DFT results

LDA on rescaled PBEsol geometries predicts that a large monolayer island on the (100) surface of Ni (Fm-3m) (unreconstructed, Wulff shape at 0 K from the step along [010] and the step along [011]) (remark: the same calculation in r2SCAN+rVV10 missed its lab check) has an island width ratio w_max/w_min of 1.37, an island perimeter fraction of [010]-oriented steps of 4 % and an island perimeter fraction of [011]-oriented steps of 96 %.